crystal; space group; case; method; remark; result; experiment
ordered Mg0.5Hg0.5Si0.5Ge0.5P2; I-4, tetragonal; -; PET-MAD-S 1.6+D3(BJ) (machine-learned potential); -; atomic volume 21.3 Å³ per atom; -
ScRhIr2; P4/mmm; -; HSE06 hybrid DFT; without LO-TO splitting; ω_max(Γ) 254 cm-1; -
In4Al2PSb5; P3m1, trigonal; (0001)-plane biaxial strain: -1.5%; r2SCAN meta-GGA; -; "a 4.385 angstrom; lattice constant c 22.27 angstrom; D_calc 5.164 g/cm^3; nearest-neighbor distance averaged over all atoms 2.688 angstrom; smallest first-neighbour distance of indium 2.568 angstrom; largest In–ligand distance in the first coordination shell 2.832 angstrom"; -
InGaNSb; Pmn21, orthorhombic; -; PET-OMat-S (machine-learned potential); doubtful: it relaxed to a cell whose proportions differ from the given one's by over 8%; E_form -0.05 eV/atom; -
Ti3Ru2CoAl3; P-62m; -; r2SCAN meta-GGA; without LO-TO splitting; ω_max(Γ) 360 cm-1; -
PtAl4Ga; P4/mmm, tetragonal; -; HSE06 hybrid DFT; -; lowest optical phonon frequency at Γ (imaginary shown as negative) 112.2 cm-1; -
Ti4Co7Ni; P2/m, monoclinic; at 5 GPa; CHGNet 0.3.0 (machine-learned potential); without LO-TO splitting; ω_max(Γ) 348 cm-1; -
ordered In0.5Al0.5P; I-42d, tetragonal; (001)-plane biaxial strain: -3%; DFT-LDA; -; lowest optical phonon frequency at Γ (imaginary shown as negative) 76.72 cm-1; -
Ta3Sn; Pm-3n; -2.4% biaxial strain in the (001) plane; optB88-vdW; -; calculated energy band gap 0.00 eV; unstrained Ta3Sn (A15, Pm-3n): band gap 0 eV (a metal, no gap)
RbSnInBr4Cl2; C2, monoclinic; -; HSE06 hybrid DFT; -; calculated energy band gap 3.09 eV; -
LuBr2Cl; P1, triclinic; -; r2SCAN+rVV10; without LO-TO splitting; ω_max(Γ) 247 cm-1; -
MgLaAu2Zn2; P-3m1; -; HSE06 hybrid DFT; -; "elastic tensor component C33 102.1 GPa; elastic tensor component C44 1.96 GPa; Poisson's ratio (Voigt–Reuss–Hill average) 0.421"; -
K2AuBr4; P4/mmm, tetragonal; -; HSE06 hybrid DFT; doubtful: a missing or small moment may come from starting with too little spin, or none; N(E) within ~0.4 eV of E_F 0.295 states/eV per atom; -
YLuPAsO8; I-4m2, tetragonal; -; r2SCAN meta-GGA; without LO-TO splitting; ω_max(Γ) 1050 cm-1; -
RaSrMgMoO6; F-43m, cubic; -; r2SCAN+D3(BJ); doubtful; hole eff. mass (directional harmonic avg.) 1.677 m₀; -
Mg6LaTi; P4/mmm, tetragonal; -; r2SCAN meta-GGA; not the ground state; magnetization M 0.17 μB per atom; -
MgYAuGa; F-43m; +1% uniaxial strain along [110]; HSE06 hybrid DFT; -; calculated energy band gap 0.00 eV; -
Cu6Si2N; Fm-3m, cubic; -; PET-OMAD-S (machine-learned potential); -; E_form 0.19 eV/atom; -
NaZnP; P-6m2, hexagonal; -; RPA@r2SCAN; -; E_form -0.51 eV/atom; -
SrCaCdTeO6; Cm; on the lattice of SrCaMgTeO6; HLE16; -; "mean high-frequency relative permittivity 3.453; orientationally averaged refractive index in the long-wavelength limit 1.858"; -
YGaF6; R-3; -; PET-MAD-S 1.6 (machine-learned potential); -; lowest optical phonon frequency at Γ (imaginary shown as negative) 109.8 cm-1; -
ordered Hf0.5Ti0.5SeTe; P2/m, monoclinic; +2% uniaxial strain parallel to [010]; LDA (VWN); -; N(E) within ~0.2 eV of E_F 0.329 states/eV per atom; -
La2NiCu3; Pmm2, orthorhombic; -; r2SCAN meta-GGA; -; "N(E) within ~0.2 eV of E_F 0.695 states/eV per atom; Drude ħω_p (rms average over x, y and z) 4.541 eV; ⟨ρλ⟩ (orientational average) 11.84 10⁻¹⁶ Ω m²"; -
FrAgS; Cmcm, orthorhombic; -; PET-MAD-S 1.6+D3(BJ) (machine-learned potential); -; atomic volume 37.6 Å³ per atom; -